Calculated properties

* InGaZnO4 (amorphous, low density, 5.24 g/cm³), In atom (bonded to 5 O; 2.58 Å from the defect) at interstitial H (charge -1; as a hydroxyl; nearest metals Ga at 2.5 Å, In at 2.6 Å, In at 2.8 Å, In at 2.8 Å and In at 3.1 Å): r2SCAN meta-GGA (remark: not checked against measurements; a learned potential made the glass; metals trap two of the electrons, and in HSE06 such forms are almost never as stable as charge +1; without the cell's charged background, about 0.2 eV higher per unit of positive charge; with the core hole its sign may differ) initial-state ΔBE(In 1s) vs. the In mean in the defect-free film 0.24 eV, In 1s binding energy shift without final-state effects, relative to the same atom in the absence of the defect -0.13 eV
* hydroxylated m-ZrO2(-111) slab with 4.5 bridge-bonded OH per nm² of surface, Zr atom (in C6H17N2OZr; bonded to 2 N and O, and to 2 O of the surface) of the adsorbed product of the step O-Zr(NEtMe)3* + H2O → O-Zr(NEtMe)2(OH)* + HNEtMe (earlier: Zr(NEtMe)4 binds at O-H and loses NEtMe as HNEtMe), θ = 0.75 nm⁻²: r²SCAN ΔSCF on r²SCAN+rVV10 geometries (remark: its lab check passed, but had no case like this; the product may have lower forms; less sure for a transition metal in a compound) Zr 3d5/2 chemical shift referenced to the substrate's own Zr 3d5/2 line -0.51 eV, initial-state Zr 3d5/2 chemical shift referenced to the substrate signal -0.62 eV, final-state relaxation term in BE(Zr 3d5/2) − BE(substrate Zr 3d5/2) 0.11 eV